Computed values

At the ωB97X-D3(BJ) level, gaseous TeOBr (name: bromooxotellurium) shows an energy of zero-point vibrations of 0.082 eV.

At the ωB97X-D3(BJ) level, gaseous Si(CF3)3⁺ (singlet, rearranged, cation of: tris(trifluoromethyl)silicon) shows an energy of zero-point vibrations of 1.179 eV.

At the ωB97X-D3(BJ) level, gaseous Bi(OMe) (name: methoxobismuth) shows an energy of zero-point vibrations of 1.112 eV, a lowest harmonic vibrational frequency of 102 cm-1 and a highest normal-mode frequency (harmonic) of 3098 cm-1.

At the ωB97X-D3(BJ) level, gaseous CH2=C=O⁺ (doublet, cation of: ketene) shows an energy of zero-point vibrations of 0.859 eV, a lowest harmonic vibrational frequency of 417 cm-1 and a highest normal-mode frequency (harmonic) of 3263 cm-1.

According to ωB97X-D3(BJ), gaseous SnCl(OH)2⁺ (singlet, cation of: chlorodihydroxotin) has an energy of zero-point vibrations of 0.772 eV, a lowest harmonic vibrational frequency of 119 cm-1 and a highest normal-mode frequency (harmonic) of 3811 cm-1.

According to ωB97X-D3(BJ), gaseous Al(tBu)Cl2⁺ (doublet, cation of: (tert-butyl)dichloroaluminium) has an energy of zero-point vibrations of 3.336 eV.

According to ωB97X-D3(BJ), gaseous SnBr3I (name: tribromoiodotin) has an energy of zero-point vibrations of 0.089 eV, a lowest harmonic vibrational frequency of 55 cm-1 and a highest normal-mode frequency (harmonic) of 298 cm-1.

At the ωB97X-D3(BJ) level, gaseous SiCl(NMe2)3⁺ (doublet, cation of: chlorotris(dimethylamino)silane) shows an energy of zero-point vibrations of 6.860 eV.

According to ωB97X-D3(BJ), gaseous WOS2⁺ (doublet, rearranged, cation of: oxodisulfidotungsten) has an energy of zero-point vibrations of 0.180 eV.

At the ωB97X-D3(BJ) level, gaseous SiF3(NH2)⁺ (doublet, cation of: aminotrifluorosilane) shows an energy of zero-point vibrations of 0.939 eV and a highest normal-mode frequency (harmonic) of 3510 cm-1.

According to ωB97X-D3(BJ), gaseous GaHBr2 (name: dibromohydridogallium) has an energy of zero-point vibrations of 0.240 eV.

According to ωB97X-D3(BJ), gaseous SrF2⁺ (doublet, cation of: strontium difluoride) has an energy of zero-point vibrations of 0.070 eV.

At the ωB97X-D3(BJ) level, gaseous BaH⁺ (singlet, cation of: barium monohydride) shows an energy of zero-point vibrations of 0.086 eV and a harmonic frequency of 1394 cm-1.

According to ωB97X-D3(BJ), gaseous La(NH2)3⁻ (doublet, anion of: triamidolanthanum) has an energy of zero-point vibrations of 1.872 eV.

According to ωB97X-D3(BJ), gaseous PtH2 (name: platinum dihydride) has an energy of zero-point vibrations of 0.356 eV.

According to ωB97X-D3(BJ), gaseous Ir(PF3)2⁻ (singlet, anion of: bis(trifluorophosphine)iridium) has an energy of zero-point vibrations of 0.547 eV.